Calculated properties

Q: What does r2SCAN meta-GGA give for rock-salt PbSe (Fm-3m) (at 2 GPa)?
A: The m.p. is 1532 K.
Experimentally, PbSe (rock salt, Fm-3m) at ambient pressure has a melting point of 1080 °C.